Relaxed structures from a DFT study of P on In's site in InAl3As4 (P-43m)

They can include metastable forms and reference structures, such as a clean host or a free molecule. Learned potentials proposed many of the starting structures, and made any amorphous part.

A periodic cell (Al36As48In11P, charge +1, atomic moments summing to 0.5 μB), relaxed in r2SCAN:
96
Lattice="5.7807 11.5614 5.7807 5.7807 5.7807 -11.5614 -5.7807 11.5614 -5.7807" pbc="T T T"
As 1.424 18.783 -15.916
Al 0.039 14.466 -14.46
As 1.502 15.844 -13.053
P 5.778 5.785 -11.56
In -0.001 11.578 -11.558
Al 2.894 14.457 -11.552
In -0.002 17.361 -11.554
Al 2.886 20.23 -11.563
Al 2.899 8.67 -11.515
As 4.275 10.082 -10.055
As -1.504 15.847 -10.058
As 4.274 15.851 -10.054
As 4.284 21.614 -10.064
As 1.506 13.08 -10.048
As 7.291 13.081 -10.049
As 1.509 18.856 -10.046
As 7.307 18.853 -10.034
Al 2.891 5.827 -8.678
Al -0.018 8.694 -8.656
Al 5.738 8.667 -8.684
Al 8.659 11.548 -8.682
Al -2.9 11.606 -8.668
Al 2.884 11.572 -8.662
Al 0.007 14.473 -8.669
Al 5.776 14.46 -8.674
Al 2.888 17.347 -8.66
Al 5.784 20.234 -8.661
Al 2.901 23.124 -8.683
As 4.263 7.303 -7.28
As 7.278 10.033 -7.309
As 1.503 10.065 -7.283
As -1.502 13.083 -7.297
As 4.268 13.086 -7.29
As 7.273 15.848 -7.281
As 1.501 15.854 -7.269
As 4.26 18.871 -7.281
As 1.507 21.638 -7.288
As 7.303 21.602 -7.269
As 4.28 24.654 -7.317
As 10.132 18.793 -7.209
Al 2.903 2.913 -5.796
In 0.002 5.796 -5.78
Al 2.89 8.692 -5.771
In 0.006 11.58 -5.782
In 5.792 11.578 -5.8
Al -2.905 14.448 -5.82
Al 2.891 14.464 -5.773
Al 8.681 14.47 -5.814
In -0.02 17.358 -5.769
In 5.768 17.364 -5.779
Al 2.873 20.247 -5.771
Al -2.9 8.686 -5.742
As 1.511 7.299 -4.272
As -1.493 10.064 -4.279
As 4.292 10.075 -4.28
As 1.513 13.076 -4.27
As 7.315 13.091 -4.284
As -1.529 15.815 -4.282
As 4.272 15.857 -4.273
As 10.121 15.923 -4.338
As 7.266 18.87 -4.262
As 4.248 21.64 -4.263
As 1.494 18.871 -4.245
Al 0.045 2.889 -2.88
Al -2.878 5.768 -2.877
Al 2.898 5.791 -2.895
Al 0.007 8.677 -2.886
Al 5.786 8.684 -2.888
Al -2.902 11.525 -2.9
Al 2.9 11.566 -2.891
Al -0.003 14.45 -2.893
Al 5.788 14.466 -2.906
Al 2.878 17.344 -2.877
Al -0.034 20.251 -2.878
As 1.506 4.3 -1.505
As -1.514 7.305 -1.513
As 4.269 7.305 -1.511
As 1.507 10.069 -1.506
As -1.531 13.071 -1.529
As 4.279 13.09 -1.52
As 1.497 15.833 -1.496
As 7.298 15.858 -1.532
As -1.519 18.845 -1.518
As 4.245 18.872 -1.498
As 1.442 21.702 -1.439
In -0.002 5.809 -0.002
Al 2.886 8.679 -0.002
In -0.001 11.57 0
In 5.781 11.583 -0.011
Al 2.898 14.453 0.006
In -0.002 17.35 -0.001
As 4.28 10.067 1.493
As 7.298 13.089 1.488
As 4.291 15.82 1.524
As 1.516 18.839 1.517
Al 2.901 11.528 2.902

A periodic cell (Al18As24In5P, charge -2), relaxed in r2SCAN with forces of up to 0.18 eV/Å left:
48
Lattice="-5.7807 -5.7807 5.7807 -5.7807 5.7807 5.7807 -5.7807 0 -11.5614" pbc="T T T"
Al -8.578 0.083 -8.707
As -7.441 1.618 -7.172
In -5.859 0.001 -5.901
Al -8.773 -2.965 -5.773
Al -9.273 3.466 -5.37
P -10.996 5.234 -5.412
As -7.323 -1.555 -4.323
As -12.92 4.304 -4.296
As -10.145 -4.366 -4.208
As -10.124 1.471 -4.229
Al -11.698 -2.95 -2.882
Al -8.684 -0.04 -2.917
Al -2.793 0.084 -2.884
Al -5.785 2.85 -2.923
Al -11.6 2.837 -2.828
As -10.084 -1.552 -1.552
As -4.214 -1.525 -1.61
As -7.253 -4.238 -1.479
As -7.276 1.444 -1.53
As -13.136 1.453 -1.488
As -10.047 4.235 -1.5
In -5.734 -0.094 -0.07
Al -8.701 -2.896 0.002
In -11.58 -0.048 -0.039
Al -8.645 2.872 -0.025
As -4.258 1.45 1.372
As -7.264 4.3 1.438
As -10.078 -4.324 1.467
As -7.279 -1.525 1.476
As -10.058 1.476 1.454
As -13.069 -1.454 1.571
Al -8.662 -0.013 2.845
Al -5.767 2.849 2.751
Al -11.556 2.88 2.839
Al -5.816 -2.952 2.902
Al -14.444 0.031 2.957
As -3.929 3.886 3.852
As -10.036 -1.536 4.211
As -4.211 -1.529 4.176
As -7.249 1.496 4.203
As -7.104 -4.418 4.372
Al -8.583 -2.956 5.654
In -11.491 0.001 5.734
In -5.71 -0.021 5.679
Al -8.579 2.941 5.708
As -7.245 -1.487 7.169
As -10.007 1.568 7.209
Al -8.67 -0.009 8.561

A periodic cell (Al18As24In5P, charge -1, atomic moments summing to 0.4 μB), relaxed in r2SCAN with forces of up to 0.20 eV/Å left:
48
Lattice="-5.7807 -5.7807 5.7807 -5.7807 5.7807 5.7807 -5.7807 0 -11.5614" pbc="T T T"
Al -8.623 -0.007 -8.698
As -10.031 -1.496 -7.301
As -7.274 1.51 -7.287
As -10.177 4.384 -7.155
Al -8.642 -2.891 -5.808
In -11.552 -0.005 -5.781
In -5.752 0.008 -5.797
Al -8.708 2.926 -5.835
P -11.76 -5.501 -5.565
As -10.04 -4.246 -4.299
As -13.069 -1.49 -4.261
As -7.256 -1.501 -4.285
As -10.027 1.499 -4.293
As -13.025 4.252 -4.287
Al -11.559 -2.899 -2.91
Al -8.649 -0.001 -2.903
Al -2.834 0.001 -2.886
Al -11.54 2.874 -2.913
Al -14.501 -0.035 -2.836
As -7.272 -4.275 -1.524
As -10.041 -1.505 -1.522
As -4.234 -1.512 -1.513
As -13.048 1.495 -1.524
As -7.26 1.498 -1.51
As -10.033 4.272 -1.52
Al -8.65 -2.884 -0.014
In -11.554 -0.01 -0.008
In -5.737 0 -0.006
Al -8.646 2.893 -0.005
As -10.024 -4.275 1.499
As -13.061 -1.521 1.488
As -7.26 -1.499 1.492
As -10.037 1.497 1.495
As -4.247 1.513 1.509
As -7.253 4.267 1.502
Al -11.543 -2.888 2.878
Al -5.742 -2.894 2.872
Al -14.449 -0.001 2.85
Al -8.643 0 2.883
Al -11.535 2.895 2.883
Al -5.711 2.931 2.93
As -7.245 -4.245 4.266
As -10.033 -1.507 4.264
As -7.252 1.506 4.255
Al -8.637 -2.895 5.782
In -11.545 -0.003 5.768
Al -8.622 2.875 5.781
As -10.034 1.491 7.274

A periodic cell (Al18As24In5P, charge -1, atomic moments summing to 0.4 μB), relaxed in r2SCAN with forces of up to 0.19 eV/Å left:
48
Lattice="-5.7807 -5.7807 5.7807 -5.7807 5.7807 5.7807 -5.7807 0 -11.5614" pbc="T T T"
Al -8.622 0.024 -8.694
As -10.023 -1.475 -7.304
As -7.259 1.528 -7.283
Al -8.694 -2.872 -5.756
In -11.552 -0.004 -5.776
In -5.757 0.024 -5.771
Al -8.659 2.897 -5.761
P -11.548 5.508 -5.761
As -10.129 -4.274 -4.341
As -7.271 -1.485 -4.277
As -10.044 1.502 -4.264
As -13.029 4.234 -4.288
As -13.083 -1.473 -4.247
Al -11.536 -2.872 -2.912
Al -5.771 -2.868 -2.884
Al -14.486 0.024 -2.855
Al -8.657 0.003 -2.879
Al -11.537 2.892 -2.868
Al -2.825 0.063 -2.837
As -7.294 -4.251 -1.515
As -10.055 -1.485 -1.496
As -4.247 -1.481 -1.514
As -13.073 1.53 -1.487
As -7.274 1.521 -1.499
As -10.041 4.303 -1.509
Al -8.661 -2.868 0.006
In -11.564 0.019 0.006
In -5.752 0.019 0.001
Al -8.661 2.915 0.005
As -10.029 -4.252 1.526
As -13.074 -1.477 1.52
As -7.265 -1.48 1.502
As -10.049 1.523 1.511
As -4.247 1.531 1.499
As -7.282 4.306 1.514
Al -14.497 0.062 2.847
Al -11.553 -2.868 2.893
Al -5.79 -2.875 2.922
Al -8.664 0.004 2.889
Al -5.787 2.895 2.878
As -10.044 -1.49 4.283
As -7.28 1.503 4.275
As -4.303 4.239 4.303
As -7.187 -4.285 4.359
Al -8.625 -2.878 5.764
In -11.562 0.02 5.772
Al -8.668 2.894 5.772
As -10.069 1.523 7.293

A periodic cell (Al18As24In5P, charge +2), relaxed in HSE06:
48
Lattice="-5.7807 -5.7807 5.7807 -5.7807 5.7807 5.7807 -5.7807 0 -11.5614" pbc="T T T"
Al -8.651 0.104 -8.677
As -7.321 1.558 -7.23
Al -8.678 -2.9 -5.865
P -11.553 -5.765 -5.774
In -5.807 -0.006 -5.736
Al -8.692 2.938 -5.692
As -10.177 -4.383 -4.406
As -7.335 -1.563 -4.283
As -10.049 1.48 -4.274
Al -11.633 -2.904 -2.899
Al -2.881 -0.061 -2.874
Al -8.662 -0.024 -2.883
Al -11.475 2.942 -2.93
Al -5.766 2.862 -2.873
As -7.317 -4.297 -1.555
As -10.044 -1.576 -1.553
As -13.02 1.564 -1.567
As -4.323 -1.489 -1.506
As -7.286 1.485 -1.495
As -10.062 4.298 -1.474
In -11.529 -0.008 -0.065
Al -8.668 -2.932 -0.002
Al -8.668 2.875 0
In -5.807 -0.006 0.053
As -1.384 -1.352 1.366
As -10.027 -4.296 1.542
As -7.291 -1.573 1.548
As -13.012 -1.491 1.499
As -10.057 1.485 1.489
As -7.276 4.304 1.47
As -4.314 1.559 1.557
Al -5.713 -2.911 2.897
Al -14.461 -0.068 2.864
Al -8.677 -0.022 2.876
Al -11.573 2.863 2.869
Al -5.863 2.935 2.916
As -4.24 -1.472 4.228
As -10.005 -1.559 4.276
As -7.29 1.48 4.268
As -7.157 -4.399 4.412
In -11.534 -0.003 5.724
Al -8.653 2.931 5.688
In -5.778 0.001 5.776
Al -8.661 -2.901 5.856
As -10.023 1.552 7.228
As -7.321 -1.471 7.323
Al -8.687 0.102 8.674
As -10.181 -1.357 10.18

A periodic cell (Al18As24In5P, charge +1, net moment 1 μB), relaxed in HSE06:
48
Lattice="-5.7807 -5.7807 5.7807 -5.7807 5.7807 5.7807 -5.7807 0 -11.5614" pbc="T T T"
Al -8.654 0.059 -8.679
As -7.303 1.535 -7.256
Al -8.682 -2.902 -5.829
In -5.795 -0.004 -5.758
Al -8.688 2.924 -5.736
As -10.14 -4.351 -4.364
As -13.082 -1.487 -4.256
As -7.313 -1.538 -4.284
As -10.051 1.495 -4.276
Al -11.598 -2.906 -2.904
Al -8.666 -0.015 -2.89
Al -2.878 -0.028 -2.875
Al -11.513 2.927 -2.918
Al -5.774 2.875 -2.881
As -7.299 -4.285 -1.534
As -10.049 -1.546 -1.536
As -4.297 -1.497 -1.509
As -13.043 1.541 -1.546
As -7.288 1.491 -1.498
As -10.057 4.292 -1.493
Al -8.669 -2.915 -0.003
In -11.545 -0.005 -0.042
In -5.791 -0.006 0.033
Al -8.669 2.885 -0.001
As -1.419 -1.405 1.415
As -10.042 -4.286 1.525
As -13.041 -1.495 1.501
As -7.287 -1.545 1.53
As -10.053 1.491 1.493
As -4.295 1.539 1.539
As -7.279 4.295 1.487
Al -5.743 -2.909 2.899
Al -14.463 -0.029 2.868
Al -8.672 -0.015 2.883
Al -11.566 2.876 2.874
Al -5.826 2.926 2.911
As -4.256 -1.488 4.248
As -10.025 -1.538 4.275
As -7.288 1.495 4.27
As -7.205 -4.353 4.364
In -11.543 -0.002 5.746
Al -8.652 2.922 5.729
P -5.782 -5.775 5.78
Al -8.66 -2.9 5.824
In -5.778 0.004 5.776
As -10.036 1.534 7.25
Al -8.686 0.057 8.674
As -10.139 -1.41 10.139

A periodic cell (Al18As24In5P), relaxed in HSE06:
48
Lattice="-5.7807 -5.7807 5.7807 -5.7807 5.7807 5.7807 -5.7807 0 -11.5614" pbc="T T T"
Al -8.639 0.03 -8.69
As -10.028 -1.481 -7.296
As -7.291 1.523 -7.266
As -10.11 4.329 -7.227
P -11.558 -5.768 -5.771
Al -8.679 -2.901 -5.793
In -11.551 0.008 -5.776
In -5.776 0.012 -5.765
Al -8.679 2.926 -5.762
As -10.093 -4.301 -4.309
As -13.072 -1.482 -4.255
As -7.294 -1.512 -4.279
As -10.042 1.511 -4.274
As -13 4.326 -4.323
Al -11.574 -2.902 -2.903
Al -5.78 -2.885 -2.889
Al -14.465 0.029 -2.861
Al -8.661 0.002 -2.887
Al -2.863 0.007 -2.865
Al -11.527 2.926 -2.904
As -7.288 -4.267 -1.508
As -10.052 -1.517 -1.525
As -4.273 -1.493 -1.504
As -13.041 1.536 -1.523
As -7.274 1.507 -1.498
As -10.043 4.296 -1.492
Al -8.661 -2.879 0.005
In -11.549 0.003 -0.013
In -5.772 0.003 0.022
Al -8.661 2.896 0.007
As -10.033 -4.267 1.518
As -13.052 -1.492 1.515
As -7.268 -1.518 1.537
As -10.05 1.508 1.51
As -4.28 1.534 1.533
As -7.276 4.299 1.5
Al -11.544 -2.886 2.898
Al -5.748 -2.904 2.917
Al -14.46 0.01 2.875
Al -8.66 0.003 2.895
Al -5.795 2.927 2.913
As -7.232 -4.307 4.327
As -10.023 -1.516 4.285
As -7.279 1.51 4.283
Al -8.643 -2.901 5.807
In -11.541 0.008 5.768
Al -8.646 2.922 5.771
As -10.034 1.52 7.276

A periodic cell (Al18As24In5P, charge -1, net moment 1 μB), relaxed in HSE06:
48
Lattice="-5.7807 -5.7807 5.7807 -5.7807 5.7807 5.7807 -5.7807 0 -11.5614" pbc="T T T"
As -7.306 1.525 -7.268
Al -8.715 -2.883 -5.835
In -5.785 0.01 -5.782
Al -8.731 2.941 -5.78
P -10.919 5.126 -5.146
As -10.121 -4.254 -4.315
As -7.317 -1.51 -4.307
As -10.071 1.496 -4.289
Al -11.629 -2.873 -2.92
Al -5.803 -2.873 -2.9
Al -8.683 0.001 -2.905
Al -11.561 2.927 -2.935
Al -2.81 0.124 -2.823
As -4.276 -1.456 -1.557
As -7.297 -4.276 -1.521
As -10.079 -1.509 -1.537
As -13.067 1.522 -1.525
As -7.291 1.51 -1.512
As -10.071 4.291 -1.513
Al -8.682 -2.881 -0.02
In -11.573 0.004 -0.019
In -5.774 0.004 0.002
Al -8.678 2.917 -0.01
As -1.477 -1.464 1.44
As -10.053 -4.262 1.503
As -13.081 -1.487 1.495
As -7.298 -1.499 1.493
As -10.074 1.523 1.487
As -4.282 1.567 1.472
As -7.317 4.333 1.491
Al -14.507 0.021 2.84
Al -2.887 0.066 2.845
Al -11.568 -2.873 2.872
Al -5.882 -2.945 2.947
Al -8.692 0.006 2.864
Al -5.835 2.922 2.856
As -4.283 -1.487 4.205
As -10.054 -1.503 4.261
As -7.293 1.501 4.257
As -4.346 4.305 4.269
As -7.094 -4.437 4.454
Al -8.598 -2.946 5.673
Al -8.679 2.932 5.715
In -11.546 0.018 5.767
In -5.785 -0.015 5.767
As -7.352 -1.48 7.268
As -10.072 1.577 7.264
Al -8.723 0.058 8.661

A periodic cell (Al18As24In5P, charge -2), relaxed in HSE06:
48
Lattice="-5.7807 -5.7807 5.7807 -5.7807 5.7807 5.7807 -5.7807 0 -11.5614" pbc="T T T"
As -7.308 1.535 -7.279
Al -8.705 -2.858 -5.813
In -5.772 0.029 -5.8
Al -8.746 2.951 -5.789
P -11.026 5.242 -5.249
As -10.083 -4.145 -4.274
As -7.285 -1.487 -4.306
As -10.065 1.5 -4.284
Al -5.816 -2.879 -2.88
Al -11.606 -2.848 -2.908
Al -8.681 -0.004 -2.905
Al -11.568 2.937 -2.947
Al -2.793 0.124 -2.81
As -4.263 -1.473 -1.561
As -7.332 -4.301 -1.541
As -10.078 -1.484 -1.507
As -13.071 1.533 -1.522
As -7.284 1.513 -1.522
As -10.065 4.277 -1.513
Al -8.667 -2.877 -0.02
In -11.591 0.017 -0.001
In -5.762 -0.002 -0.013
Al -8.677 2.906 -0.005
As -10.031 -4.267 1.501
As -13.088 -1.503 1.504
As -7.28 -1.497 1.498
As -10.078 1.526 1.508
As -4.266 1.543 1.461
As -7.319 4.321 1.496
Al -14.576 0.008 2.775
Al -2.866 0.039 2.835
Al -5.813 2.901 2.84
Al -11.549 -2.873 2.869
Al -8.687 -0.001 2.869
Al -5.872 -2.954 2.96
As -4.278 -1.48 4.209
As -4.332 4.247 4.228
As -10.051 -1.5 4.277
As -7.297 1.504 4.254
As -7.077 -4.445 4.466
Al -8.581 -2.955 5.678
Al -8.693 2.909 5.744
In -11.57 0.023 5.762
In -5.786 -0.014 5.766
As -7.296 4.26 7.24
As -7.348 -1.475 7.273
As -10.086 1.541 7.279
Al -8.732 0.03 8.685

A periodic cell (Al18As24In5P, charge +2), relaxed in DD-RSH-CAM:
48
Lattice="-5.7807 -5.7807 5.7807 -5.7807 5.7807 5.7807 -5.7807 0 -11.5614" pbc="T T T"
Al -8.649 0.102 -8.678
As -7.322 1.56 -7.23
Al -8.681 -2.902 -5.864
P -11.551 -5.768 -5.777
In -5.808 -0.005 -5.735
Al -8.693 2.94 -5.693
As -10.18 -4.386 -4.409
As -7.337 -1.565 -4.282
As -10.049 1.481 -4.274
As -13.103 -1.471 -4.237
Al -11.631 -2.907 -2.902
Al -2.878 -0.059 -2.871
Al -8.662 -0.024 -2.884
Al -11.477 2.945 -2.933
Al -5.767 2.862 -2.873
As -7.319 -4.297 -1.558
As -10.042 -1.579 -1.556
As -13.021 1.567 -1.569
As -4.322 -1.489 -1.506
As -7.287 1.485 -1.494
As -10.062 4.298 -1.474
In -11.529 -0.008 -0.068
Al -8.668 -2.933 -0.002
Al -8.668 2.876 0
In -5.807 -0.006 0.056
As -1.383 -1.349 1.365
As -10.025 -4.296 1.545
As -13.012 -1.49 1.499
As -10.056 1.485 1.489
As -7.276 4.304 1.471
As -7.292 -1.576 1.551
As -4.312 1.561 1.56
Al -5.714 -2.913 2.9
Al -14.464 -0.066 2.862
Al -8.677 -0.022 2.876
Al -11.572 2.863 2.869
Al -5.862 2.938 2.919
As -4.239 -1.474 4.227
As -10.002 -1.562 4.275
As -7.29 1.481 4.269
As -7.155 -4.401 4.416
In -11.533 -0.002 5.723
Al -8.651 2.934 5.689
In -5.778 0 5.776
Al -8.659 -2.903 5.854
As -10.021 1.555 7.228
Al -8.688 0.101 8.675
As -10.179 -1.357 10.179

A periodic cell (Al18As24In5P, charge +1, net moment 1 μB), relaxed in DD-RSH-CAM:
48
Lattice="-5.7807 -5.7807 5.7807 -5.7807 5.7807 5.7807 -5.7807 0 -11.5614" pbc="T T T"
Al -8.651 0.056 -8.682
As -7.306 1.535 -7.256
Al -8.682 -2.908 -5.83
In -5.797 0.001 -5.75
Al -8.69 2.929 -5.738
As -10.141 -4.353 -4.366
As -7.318 -1.543 -4.282
As -10.045 1.494 -4.276
Al -11.599 -2.912 -2.909
Al -8.665 -0.017 -2.888
Al -2.873 -0.03 -2.871
Al -11.509 2.93 -2.922
Al -5.773 2.875 -2.881
As -13.039 1.542 -1.554
As -7.303 -4.283 -1.539
As -10.05 -1.552 -1.543
As -4.303 -1.495 -1.509
As -7.286 1.49 -1.498
As -10.059 4.296 -1.49
Al -8.67 -2.914 -0.004
In -11.544 -0.006 -0.045
In -5.792 -0.006 0.042
Al -8.668 2.886 -0.004
As -1.415 -1.406 1.413
As -10.035 -4.283 1.531
As -7.289 -1.554 1.538
As -13.039 -1.496 1.502
As -10.052 1.493 1.492
As -4.298 1.543 1.547
As -7.279 4.296 1.484
Al -5.738 -2.913 2.904
Al -14.466 -0.029 2.864
Al -8.674 -0.016 2.881
Al -11.566 2.876 2.873
Al -5.826 2.932 2.917
As -10.02 -1.542 4.274
As -4.254 -1.485 4.25
As -7.292 1.495 4.267
As -7.201 -4.353 4.363
In -11.543 -0.001 5.74
Al -8.651 2.928 5.728
P -5.786 -5.77 5.783
Al -8.658 -2.907 5.823
In -5.781 0.009 5.779
As -10.033 1.534 7.247
As -7.305 -1.488 7.306
Al -8.689 0.055 8.676
As -10.144 -1.403 10.144

A periodic cell (Al18As24In5P), relaxed in DD-RSH-CAM:
48
Lattice="-5.7807 -5.7807 5.7807 -5.7807 5.7807 5.7807 -5.7807 0 -11.5614" pbc="T T T"
Al -8.636 0.031 -8.692
As -10.025 -1.481 -7.299
As -7.293 1.525 -7.265
As -10.113 4.334 -7.223
P -11.557 -5.769 -5.771
Al -8.681 -2.903 -5.795
In -11.551 0.007 -5.776
In -5.777 0.012 -5.764
Al -8.682 2.929 -5.762
As -10.099 -4.306 -4.315
As -13.075 -1.481 -4.252
As -7.297 -1.515 -4.279
As -10.041 1.511 -4.274
As -12.996 4.33 -4.327
Al -11.576 -2.905 -2.905
Al -5.781 -2.885 -2.889
Al -14.467 0.031 -2.858
Al -8.661 0.001 -2.887
Al -2.86 0.007 -2.862
Al -11.526 2.928 -2.907
As -7.291 -4.267 -1.51
As -10.052 -1.52 -1.529
As -4.272 -1.494 -1.505
As -13.04 1.539 -1.525
As -7.274 1.507 -1.498
As -10.043 4.296 -1.492
Al -8.66 -2.879 0.005
In -11.549 0.002 -0.015
In -5.771 0.003 0.025
Al -8.661 2.895 0.006
As -10.03 -4.267 1.52
As -13.052 -1.492 1.516
As -7.268 -1.521 1.54
As -10.05 1.508 1.51
As -4.28 1.537 1.536
As -7.277 4.3 1.5
Al -11.544 -2.886 2.898
Al -5.747 -2.907 2.919
Al -14.464 0.01 2.873
Al -8.66 0.002 2.896
Al -5.796 2.93 2.916
As -7.227 -4.311 4.332
As -10.02 -1.519 4.285
As -7.28 1.511 4.283
Al -8.641 -2.903 5.808
In -11.54 0.008 5.766
Al -8.645 2.924 5.77
As -10.032 1.522 7.275

A periodic cell (Al18As24In5P, charge -1, net moment 1 μB), relaxed in DD-RSH-CAM:
48
Lattice="-5.7807 -5.7807 5.7807 -5.7807 5.7807 5.7807 -5.7807 0 -11.5614" pbc="T T T"
As -7.308 1.527 -7.268
Al -8.717 -2.885 -5.838
In -5.785 0.01 -5.78
Al -8.732 2.942 -5.782
P -10.918 5.127 -5.144
As -10.127 -4.256 -4.321
As -7.322 -1.514 -4.306
As -10.069 1.5 -4.288
Al -11.631 -2.875 -2.922
Al -5.803 -2.873 -2.901
Al -8.684 0.001 -2.905
Al -11.563 2.929 -2.937
Al -2.806 0.125 -2.818
As -4.275 -1.456 -1.56
As -7.299 -4.276 -1.523
As -10.078 -1.513 -1.541
As -13.068 1.524 -1.528
As -7.292 1.51 -1.512
As -10.07 4.29 -1.516
Al -8.682 -2.882 -0.02
In -11.573 0.003 -0.021
In -5.774 0.003 0.005
Al -8.679 2.917 -0.011
As -1.476 -1.458 1.435
As -10.049 -4.261 1.508
As -13.084 -1.488 1.496
As -7.3 -1.503 1.497
As -10.073 1.524 1.488
As -4.28 1.572 1.476
As -7.32 4.333 1.492
Al -14.509 0.022 2.838
Al -2.886 0.067 2.843
Al -11.568 -2.874 2.872
Al -8.692 0.005 2.864
Al -5.836 2.925 2.858
Al -5.882 -2.948 2.951
As -4.281 -1.488 4.201
As -10.05 -1.508 4.259
As -7.294 1.502 4.256
As -4.35 4.311 4.272
As -7.084 -4.446 4.465
Al -8.594 -2.95 5.673
Al -8.677 2.935 5.713
In -11.543 0.016 5.766
In -5.784 -0.016 5.767
As -7.357 -1.481 7.271
As -10.07 1.582 7.265
Al -8.726 0.06 8.662

A periodic cell (Al18As24In5P, charge -2), relaxed in DD-RSH-CAM:
48
Lattice="-5.7807 -5.7807 5.7807 -5.7807 5.7807 5.7807 -5.7807 0 -11.5614" pbc="T T T"
As -7.31 1.536 -7.277
Al -8.707 -2.859 -5.818
In -5.773 0.028 -5.799
Al -8.748 2.953 -5.791
P -11.026 5.245 -5.248
As -10.089 -4.148 -4.281
As -7.289 -1.491 -4.306
As -10.064 1.502 -4.284
Al -5.817 -2.879 -2.88
Al -11.611 -2.85 -2.91
Al -8.68 -0.004 -2.905
Al -11.568 2.94 -2.949
Al -2.788 0.124 -2.806
As -4.262 -1.472 -1.563
As -7.336 -4.302 -1.543
As -10.078 -1.488 -1.511
As -13.07 1.535 -1.524
As -7.283 1.512 -1.522
As -10.064 4.275 -1.513
Al -8.667 -2.877 -0.02
In -11.591 0.015 -0.002
In -5.762 -0.003 -0.011
Al -8.676 2.905 -0.005
As -10.027 -4.269 1.504
As -13.089 -1.504 1.505
As -7.28 -1.5 1.501
As -10.078 1.526 1.509
As -4.266 1.548 1.462
As -7.32 4.322 1.496
Al -14.579 0.007 2.773
Al -2.866 0.042 2.833
Al -5.815 2.904 2.843
Al -11.548 -2.873 2.869
Al -8.687 -0.002 2.87
Al -5.872 -2.958 2.964
As -4.276 -1.479 4.204
As -4.338 4.255 4.232
As -10.047 -1.504 4.278
As -7.298 1.503 4.254
As -7.065 -4.455 4.477
Al -8.577 -2.959 5.679
Al -8.692 2.911 5.741
In -11.569 0.023 5.761
In -5.786 -0.015 5.766
As -7.294 4.267 7.234
As -7.353 -1.473 7.275
As -10.085 1.545 7.278
Al -8.734 0.033 8.686
